formula & space group & system & functional & remark & hole mobility at 300 K (normal to the strained plane) [cm²/(V s)] \\
\hline
hexagonal ordered Ge$_{0.25}$Si$_{0.75}$ & P$\bar{6}$m2, no. 187 & - & PBEsol on HSE06 bands + spin-orbit coupling & - & 1475 \\
orthorhombic ordered Sc$_{0.75}$In$_{0.25}$N & Pmmm, no. 47 & +1.2% (010) biaxial strain & PBEsol on HSE06 bands + spin-orbit coupling & doubtful & 197.7 \\